Computed values

wurtzite aluminium arsenide(112̄0) surface, slab thickness = 4.0 Å by GGA-PBEsol -> mean distance to the nearest neighbour 2.405 Å, distance between the film's outermost nuclei 2.455 Å, shortest distance between two atoms 2.405 Å
ordered In₀.₂₅Al₀.₃₇₅Ga₀.₃₇₅As (space group C2) by PET-OMat-S (machine-learned potential) -> shear modulus (Hill average) 33.68 GPa, Young's modulus (Hill average) 84.87 GPa, highest zone-centre vibration of the computed cell 340.4 cm⁻¹, energy of mixing from InGa3As4 and InAl3As4 in the Amm2 structure 1.029 meV/atom, Poisson's ratio (Hill average) 0.260, Vickers hardness (empirical estimate) 5.086 GPa